{"formula": "short-circuited metal-insulator-metal stack (metal: Ni(111), insulator: wurtzite ZnO(0001))", "case": "single-domain film of 8 cation layers, abrupt interfaces, fcc-Ni coherently strained to the film", "xc": "r2SCAN+rVV10", "remark": "not checked against measurements; a band edge is near the Fermi level in r2SCAN+rVV10, so carriers may spill into the film", "mid-film out-of-plane polarization as a fraction of the bulk value [%]": 103}
{"formula": "SiH2I2(ads) → SiHI2(ads) + H(ads) on Ti5Si3(0001) with mixed Si/Ti termination", "xc": "harmonic transition-state theory on optB88-vdW//rev-vdW-DF2", "remark": "the same calculation in rev-vdW-DF2 missed its lab check on barriers; the program warned about an electronic state; an adsorbate has partly split; the barrier may be too low, as DFT didn't follow the whole path; it probably has a faster way to split", "log10 k_fwd (s⁻¹) at 200 °C": 8.8, "log10 k_fwd (s⁻¹) at 300 °C": 9.5, "log10 k_fwd (s⁻¹) at 400 °C": 10.0}
{"formula": "amorphous indium zinc oxide with an atomic In:Zn ratio of 1:2", "case": "Zn atom (bonded to 4 O; 3.08 Å from the defect) at an O vacancy (charge +2; the missing O was bonded to 4 Zn; nearest metals Zn at 2.0 Å, Zn at 2.4 Å, Zn at 2.8 Å, Zn at 2.8 Å and Zn at 3.1 Å)", "xc": "LAK on r2SCAN geometries", "remark": "such values missed their lab check; a learned potential made the glass; includes a lasting rearrangement of the glass", "⁶⁷Zn quadrupole coupling constant (C_Q) [MHz]": 15.3}
{"formula": "amorphous indium gallium oxide with an atomic In:Ga ratio of 1:5", "case": "O atom (bonded to 2 Ga at 1.77 to 1.79 Å), non-defective cell, melt-quench realization 6", "xc": "LAK on r2SCAN geometries", "remark": "such values missed their lab check; a learned potential made the glass", "nuclear quadrupole coupling constant C_Q of ¹⁷O [MHz]": -4.15}
{"formula": "amorphous InGaZnO_x (In/Ga/Zn molar ratio 1/2/1)", "case": "O atom (bonded to 1 Ga and 2 Zn; 3.14 Å from the defect) at interstitial H (charge -1; as H on metal; nearest metals Zn at 1.6 Å, Zn at 1.8 Å, Zn at 2.9 Å, In at 3.3 Å and Ga at 3.5 Å)", "xc": "r2SCAN", "remark": "such values missed their lab check; a learned potential made the glass; usually not the lowest form at this charge; includes a lasting rearrangement of the glass", "nuclear quadrupole coupling constant C_Q of ¹⁷O [MHz]": 4.19, "quadrupole asymmetry parameter η": 0.47}
{"formula": "m-zirconium(IV) oxide", "case": "Si(Zr)-F(i) pair, charge -1, C1 symmetry, local vibrational mode: the 2nd highest of 4, mainly a stretch of O-Si", "xc": "r2SCAN", "remark": "its lab check passed, but had no case like this", "change in harmonic wavenumber when the defect's silicon-28 atom is replaced by silicon-30 [cm-1]": -13.0, "¹⁶O → ¹⁸O isotope shift of the harmonic frequency for an O atom 1.59 Å from the defect Si atom [cm-1]": -23.2}
{"formula": "monoclinic gallium sesquioxide", "case": "Be(Ga)-F(O) pair, charge +1, spin 1/2, on the Ga site with 4 O at a mean 1.84 Å and the O site with 3 Ga at a mean 1.91 Å, about C1 symmetry, nucleus: Ga with 6 O at 1.91 to 2.13 Å, 2.13 Å from the atom with the most spin", "xc": "HSE06", "remark": "the isotropic part lacks core polarization", "⁶⁹Ga principal hyperfine coupling constant (smallest in magnitude) [MHz]": -32.4, "intermediate-magnitude principal value of the ⁶⁹Ga hyperfine tensor [MHz]": -32.6, "principal value of A(⁶⁹Ga) with the greatest magnitude [MHz]": -33.6}
{"formula": "amorphous SiO2 with a free OH coverage of 1.4 per nm²", "case": "reaction Si* + 4 Hacac(g) → Si vacancy holding 4 H + Si(acac)4(g) at a top Si atom (originally bonded to 4 O), 1.45 nm^2 surface supercell", "xc": "rev-vdW-DF2//r2SCAN+rVV10", "remark": "r2SCAN+rVV10 missed its lab check on which materials etch; a state may be metastable; another Si also takes a fifth neighbour, which the equation doesn't show; one patch of a glass that a learned potential made; the site is in a strained three-membered ring; the surface is metastable, as it has a lower form", "overall reaction energy per removed atom [eV]": -1.07}
{"formula": "OH adsorbed on Ir(211) precovered with 1.6 (MeCp) per nm²", "case": "1.82 nm² cell", "xc": "r2SCAN+rVV10//rev-vdW-DF2", "remark": "the same calculation in rev-vdW-DF2 missed its lab check on clean surfaces; the clean surface's cell may differ in width", "change in adsorbate binding energy from the clean surface (positive = weakened, negative = strengthened) [eV]": 0.07}
{"formula": "amorphous gallium zinc oxide with an atomic Ga:Zn ratio of 1:5", "case": "O atom (neighbours Zn at 1.79 Å (which has 3 O), Zn at 1.91 Å (4 O), Zn at 1.91 Å (4 O); 3.02 Å from the defect) at an O vacancy (charge 0; the missing O was bonded to 1 Ga and 2 Zn; nearest metals Ga at 1.5 Å, Zn at 1.5 Å, Zn at 2.2 Å, Zn at 3.2 Å and Zn at 3.6 Å)", "xc": "LAK with a full core hole on r2SCAN geometries", "remark": "such values missed their lab check; a learned potential made the glass", "O K-edge absorption onset shift relative to the same atom without the defect [eV]": -0.28, "O K-edge XAS spectral centroid relative to that of the same atom in the absence of the defect [eV]": 0.18}
{"formula": "amorphous indium gallium oxide with an atomic In:Ga ratio of 1:2", "case": "Ga atom (bonded to 4 O; 3.25 Å from the defect) at an O vacancy (charge +2; the missing O was bonded to 1 In and 2 Ga; nearest metals Ga at 2.0 Å, Ga at 2.1 Å, In at 2.2 Å, Ga at 3.3 Å and Ga at 3.5 Å)", "xc": "r2SCAN", "remark": "such values missed their lab check; a learned potential made the glass", "⁷¹Ga quadrupolar coupling constant C_Q [MHz]": 16.0, "quadrupole asymmetry parameter η": 0.27}
{"formula": "(-111) surface of hydroxylated monoclinic HfO2, 2.3 bridging and 2.3 terminal OH/nm²", "case": "etch step HCl(g) → Cl (on 1 Hf) + H (on 1 O), with the surface's H-O formed, and O-H parted (HCl splitting its H-Cl bond, starting over Hf and O), 1.31 nm^2 surface supercell", "xc": "r2SCAN+rVV10", "remark": "not checked against measurements; no saddle was found; the barrier from the intact adsorbed state is unknown", "transition-state energy relative to the initial state of the path [eV]": 0.00}
{"formula": "gaseous Ti(CH3CH2O)F3", "xc": "ωB97X-D3(BJ)", "dipole moment [D]": 3.56}
{"formula": "initially bare Ag(111), after adsorbing 1.2 F per nm²", "case": "reaction F(g) → F(surface), 0.86 nm² cell", "xc": "rev-vdW-DF2//r2SCAN+rVV10", "remark": "r2SCAN+rVV10 missed its lab check", "average ΔE of reaction over the coverage range from zero to the present coverage [eV]": -3.73}
{"formula": "corundum (aluminum(III) oxide)", "case": "Re(Al) defect, net magnetization 3 μB (q = +1), 2 μB (q = 0)", "xc": "r2SCAN + one-dimensional multiphonon theory with HSE06 coupling", "remark": "from an extrapolated curve; other routes probably dominate; depends on where the coupling is taken; such values missed their lab check badly, and real capture can be far faster", "σn(T = 300 K) for direct multiphonon capture of an electron at a defect of charge +1 [cm²]": 5.3e-21}
{"formula": "titanium(III) nitride", "sg": "Fm-3m", "case": "Ga(Ti) defect", "xc": "RPBE on r2SCAN geometries", "remark": "not checked against measurements", "heat of solution of gallium (references: bulk Ga and bulk Ti) [eV]": 4.22}
{"formula": "3C-carborundum", "case": "C(Si)-Vac(Si) pair, ground-state configuration in each charge state", "xc": "r2SCAN", "remark": "the spin is unsure; not checked against measurements", "minimum principal component of the elastic dipole tensor for q = 0 (positive = expansive) [eV]": -14.4, "middle principal value of the elastic dipole tensor Pij at q = 0 (positive = expands the crystal) [eV]": -9.3, "maximum eigenvalue of the elastic dipole tensor Pij for q = 0 (positive = expansive) [eV]": -4.4}
{"formula": "the second transition state in the aqueous cleavage of the Si-O bond of Si(CH3)2-O in the ring Si(CH3)2O(SiH2O)3 (a cluster model of a low-k organosilicate) by F⁻", "case": "3 further explicit waters, etchant at 1 mol/L, associative path; at this point: Si-O breaks", "xc": "ωB97M-V/SMD//B3LYP-D4", "WBI of the Si–O bond to the leaving group": 0.19, "central Si atomic charge (IAO) [e]": 1.72, "partial charge on the leaving oxygen from intrinsic atomic orbital analysis [e]": -1.02}
{"formula": "trinickel silicide", "sg": "Pm-3m", "case": "La diffusing by the vacancy mechanism, Ni-site substitutional–vacancy pair, vacancy also on the Ni site", "xc": "PBEsol on r2SCAN geometries", "remark": "not checked against measurements; the host rearranges differently round the pair and the lone vacancy; in the lowest pair an atom of Si has filled the Ni vacancy and left its own site empty", "vacancy–solute binding energy, positive for attraction [eV]": 2.33}
{"formula": "reaction Ru(CH2CHCH2)2(cod)* → Ru(CH2CHCH2)(CH2CHCH)(cod)* + H* on Ru(0001) precovered with 7.5 NH per nm²", "case": "1.59 nm² cell, cod: 1,5-cyclooctadiene", "xc": "optB88-vdW//rev-vdW-DF2", "remark": "the same calculation in rev-vdW-DF2 missed its lab check on clean surfaces' barriers; the layer has a lower arrangement that the search missed; it binds differently on the clean surface", "transition-state energy relative to that on the clean surface, both referenced to the gas phase [eV]": 0.59}
{"formula": "surface reaction SiH3N(C(CH3)(NCH(CH3)2))(CH(CH3)2)(ads) → SiH2N(C(CH3)(NCH(CH3)2))(CH(CH3)2)(ads) + H(ads) on CoSi2(110) with Co/Si termination", "xc": "optB88-vdW//rev-vdW-DF2", "remark": "the same calculation in rev-vdW-DF2 missed its lab check; it probably has a faster way to split", "transition-state level on the energy profile, with the gas-phase reactant as zero [eV]": -0.32}
{"formula": "HfF4 surface with (-111) orientation", "case": "ligand transfer F* + HCl → Cl* + HF, which hands Cl to a top Hf atom (originally bonded to 6 F), 1.78 nm^2 surface supercell", "xc": "transition-state theory on rev-vdW-DF2//r2SCAN+rVV10", "remark": "r2SCAN+rVV10 missed its lab check on barriers; the barrier may be largely the molecule's release from another site; the products lie above the transition state", "log10(rate/s⁻¹) per free site, from the gas at 1 Torr and 150 °C": 2.0, "log10(rate/s⁻¹) per free site, from the gas at 1 Torr and 250 °C": 2.0, "log10(rate/s⁻¹) per free site, from the gas at 1 Torr and 350 °C": 2.1, "log10(k/s⁻¹) from the adsorbed state at 150 °C": 9.2, "log10(k/s⁻¹) from the adsorbed state at 250 °C": 9.9, "log10(k/s⁻¹) from the adsorbed state at 350 °C": 10.4}
{"formula": "metal-ferroelectric-metal stack of (001)-oriented P4mm PbZr0.5Ti0.5O3 and Al(001) electrodes at zero bias", "case": "16 cation planes thick, ending in (Zr,Ti)O2 below and PbO above, ordered alloy, fcc Al strained to fit the film, abrupt single-domain model, polarized away from the top interface, at the interface that the polarization points away from", "xc": "r2SCAN+rVV10", "remark": "not checked against measurements", "O(film)–Al(electrode) contacts per unit interface area [per nm²]": 6.3, "shortest distance from a film oxygen atom to an electrode aluminum atom [Å]": 1.73, "average O(film)–Al(electrode) contact distance [Å]": 1.74, "Pb(film)–Al(electrode) contacts per unit interface area [per nm²]": 6.3, "shortest distance from a film lead atom to an electrode aluminum atom [Å]": 3.12, "average Pb(film)–Al(electrode) contact distance [Å]": 3.12}
{"formula": "aqueous half-reaction [VOF3(HF)(H2O)] + e⁻ ⇌ [VF4(OH)(H2O)]⁻", "xc": "ωB97M-V/C-PCM//B3LYP-D4 with no outer waters and a literature proton hydration energy", "remark": "the same calculation in ωB97M-V/SMD missed its lab check", "standard reduction potential vs. SHE [V]": 1.44}
{"formula": "O dangling bond (backed by one Si) near the interface of SiO2 on the polar faces of 4H-SiC", "case": "3.3 Å into the amorphous SiO2 from interface 1, the Si face, (0001), of 4H-SiC against SiO2, total charge +1, reaction: among the atoms of O-H + H on an anion, a step that breaks Si-C, O-H and O-H and forms C-H and O-H", "xc": "HISS", "remark": "one path at one site in one model; an end point may not be fully relaxed; the same calculation in HSE06 missed its lab check", "E_init relative to the neutral dangling bond, gas-phase H2 and a separate hole at the 4H-SiC VBM [eV]": -4.84, "final-state energy referenced to the neutral dangling bond on its own, gaseous H2 and a hole at the valence-band top of 4H-SiC [eV]": -5.89}
{"formula": "Al_6 on clean TiC(100)", "case": "most stable 3D or vertical isomer", "xc": "r2SCAN+rVV10", "min. d(Al–Al), intracluster [Å]": 2.52, "shortest adsorbate–C(surface) distance [Å]": 1.97, "net spin magnetization of the cluster by Hirshfeld partitioning [μB]": 0.0, "E_adh (vs. isolated cluster at its as-adsorbed geometry, positive if bound) [eV]": 10.48}
{"formula": "amorphous In-Zn oxide (In:Zn = 1:5)", "case": "Zn atom (bonded to 4 O; 2.49 Å from the defect) at an O vacancy (charge +2; the missing O was bonded to 2 In and 2 Zn; nearest metals In at 2.2 Å, Zn at 2.2 Å, In at 2.4 Å, Zn at 2.5 Å and Zn at 3.2 Å)", "xc": "r2SCAN", "remark": "not checked against measurements; a learned potential made the glass; the structure isn't a minimum in HSE06; without the cell's charged background, about 0.2 eV higher per unit of positive charge; with the core hole its sign may differ", "Zn 1s XPS binding energy shift (initial-state approximation) referenced to the mean of all Zn sites in the defect-free film [eV]": 0.00, "Zn 1s binding energy shift in the initial-state approximation, relative to the same atom without the defect [eV]": -0.02}
{"formula": "Zr", "sg": "P63/mmc", "case": "Os on Zr's site", "xc": "r2SCAN", "Os magnetic moment [μB]": 0, "relaxation volume [Å3]": -11.2, "minimum Os-Zr distance [Å]": 2.69}
{"formula": "aqueous cleavage of the Si-Ge bond of Si(OH)-Ge at a corner of a ten-atom cage cut from silicon and capped with H, as on a (111) face, with Si elsewhere (a cluster model of SiGe) by HF2⁻", "case": "with 3 extra explicit water molecules and 1 M etchant, via an associative route", "xc": "ωB97M-V/SMD//B3LYP-D4", "remark": "this method missed its lab check; rough, as its top isn't a saddle; ωB97M-V's barriers for Ge and SiGe are far above those from measured etch rates", "ΔG‡(25 °C, largest rise from reactants or any earlier minimum) [kJ mol⁻¹]": 50.4, "decadic logarithm of the Eyring–Polanyi rate per bond in s⁻¹ at 25 °C with etchant at 1 mol dm⁻³": 4.0, "log10 of the bimolecular Eyring rate constant per bond (L mol⁻¹ s⁻¹, 25 °C, dilute limit)": 4.0}
{"formula": "single Mg adatom at a densely packed step edge of Pt(100)", "xc": "transition-state theory on r2SCAN+rVV10", "remark": "this method missed its lab check on barriers; the program warned about an electronic state", "terrace hopping rate per path at 25 °C [s⁻¹]": 0.30, "terrace hopping rate per path at 100 °C [s⁻¹]": 140, "terrace hopping rate per path at 250 °C [s⁻¹]": 150000, "terrace hopping rate per path at 400 °C [s⁻¹]": 7.4e+06}
{"formula": "Mo", "sg": "Im-3m", "case": "ordered alloy with Si on 1 of 16 Mo sites, neutral Mo15Si cell of symmetry Pm-3m", "xc": "r2SCAN", "average lattice constant a (per host unit cell) [Å]": 3.137}
{"formula": "diamond (carbon)", "case": "Co(C) defect, charge +1, atom: C with 4 C at 1.51 to 1.55 Å, 2.6 Å from the defect", "xc": "PBEsol ΔSCF on r2SCAN geometries", "remark": "such values missed their lab check; one k-point can split like atoms by about 0.3 eV", "C 1s core-level shift (CLS) referenced to the ideal bulk crystal [eV]": 0.80}